First-principles data

DFT-PBEsol predicts that a neutral hydrogen interstitial in triclinic zirconium tantalum molybdenum carbide (Zr2TaMoC4) (No. 1) (simulation box of 32 atoms) has a density of states within about 0.4 eV of the Fermi level of 0.312 states/eV per atom. HSE12s predicts that Mg3Si2 (P43212) has a theoretical band gap of 0.0 eV. PET-MAD-S 1.6 (machine-learned potential) gives MgBePo2 (P-4m2) a volume of 31 Å³/atom. DFT-PBEsol predicts that Ag substituting for Ni in LaNiO2 (P4/mmm) (1 in 8) (remark: doubtful) has a density of states within about 0.4 eV of the Fermi level of 0.250 states/eV per atom, a spin polarisation near the Fermi level of 2.60 %, a net spin moment of the cell of 0.280 μB and a largest spin moment on one atom of 0.684 μB. DFT-PBEsol gives antimony at the sulfur position (next to 1 As and 3 Bi) in orthorhombic Bi3AsS6 (No. 36) (on 1 of 24 sublattice sites) (remark: doubtful) a substitution energy of 1.8 eV. DFT-r2SCAN gives a (10-10) surface slab of palladium telluride (Pd2Te3) (approx. thickness 11 Å, Se instead of the outermost Te) a theoretical band gap of 0.0 eV. DFT-r2SCAN predicts that the (11-20) face of hexagonal Mo2Ru3Ni intermetallic (No. 187) (8.2 Å thick) has a magnetic moment of 0.2 μB/atom. TASK gives Heusler InAg2Dy(110) (4.9 Å thick) (remark: doubtful) a density of states within about 0.2 eV of the Fermi level of 0.930 states/eV per atom. DFT (LDA) predicts that tetragonal ordered Cd0.8Zn0.2Te(100) (No. 82) (5.1 Å thick) (remark: doubtful: it includes the strain energy of another functional's geometry) has a surface energy of 0.5 J/m2. SG4 gives the (10-10) face of hexagonal Sc3NiAl5 intermetallic (No. 189) (5.8 Å thick) a theoretical band gap of 0.0 eV. r2SCAN+SOC gives barium at the strontium position in tetragonal strontium iridium gold carbide (Sr2IrAuC) (No. 123) (on 1 of 12 sublattice sites) a density of states within about 0.4 eV of the Fermi level of 0.341 states/eV per atom. DFT-PBEsol gives tetragonal IrSrBN(100) (No. 129) (5.6 Å thick) a density of states within about 0.2 eV of the Fermi level of 0.361 states/eV per atom. DFT (LDA) predicts that the (100) face of orthorhombic zirconium titanium nitride (ZrTiN) (No. 31) (6.3 Å thick) has a work function of 2.7 eV. When GeO2 (phase not stated) is measured, the formation enthalpy is -580 kJ/mol (298 K). DFT-r2SCAN gives monoclinic GeO2 (No. 9) a formation energy of -1.8 eV/atom. DFT-PBEsol predicts that the (110) face of orthorhombic AgCu9 intermetallic (No. 47) (6.3 Å thick) (remark: doubtful) has a density of states within about 0.2 eV of the Fermi level of 0.289 states/eV per atom. DFT-r2SCAN predicts that sulfur at the selenium position (site 1 of 2) in tetragonal yttrium zinc selenide (Y4ZnSe3) (No. 139) (on 1 of 12 sublattice sites) has a substitution energy of -0.4 eV. DFT-PBEsol predicts that orthorhombic ordered In0.75Al0.25Sb (No. 38) has a volume of 33 Å³/atom. DFT-PBEsol gives Nb substituting for Cu in Ti4Cu2O (Fd-3m) (1 in 8) a substitution energy of 1.1 eV. HSE12 predicts that cobalt at the nickel position in hexagonal Mg5Ni intermetallic (No. 189) (on 1 of 6 sublattice sites) has a density of states within about 0.4 eV of the Fermi level of 0.295 states/eV per atom, a spin polarisation near the Fermi level of 0.07 % and a largest spin moment on one atom of 2.104 μB. DFT-PBEsol gives the (11-20) face of rhombohedral nickel silver fluoride (NiAgF2) (No. 166) (7.3 Å thick) a work function of 4.5 eV. r2SCAN+SOC predicts that a neutral barium monovacancy in orthorhombic barium silicide (BaSi) (No. 62) (simulation box of 32 atoms) has a density of states within about 0.4 eV of the Fermi level of 0.387 states/eV per atom. v2-sregTM predicts that tetragonal PtIn4 intermetallic (No. 125) has a theoretical band gap of 0.0 eV. DFT-PBEsol gives the (010) face of monoclinic hafnium tantalum silicide (Hf2Ta3Si4) (No. 14) (10.2 Å thick) a surface energy of 2.8 J/m2. DFT-r2SCAN predicts that trigonal hafnium nickel arsenide (HfNi2As2) (No. 164) has a lattice constant a of 3.935 Å, a lattice constant c of 5.897 Å, a density of 9.360 g/cm³, a mean distance to the nearest neighbour of 2.390 Å and a shortest distance between two atoms of 2.292 Å.